Calculated properties

tetragonal CrSiSe2F (No. 123) | r²SCAN | spectral width of the indefinite-permittivity range: 0.00 eV | average interband ε₂ between 800 and 2500 nm: 17
hexagonal GdRh3B2 (No. 191) | r²SCAN | maximum ρλ over the transport axes: 24.7 ×10⁻¹⁶ Ω m² | current spin polarisation P: 3 %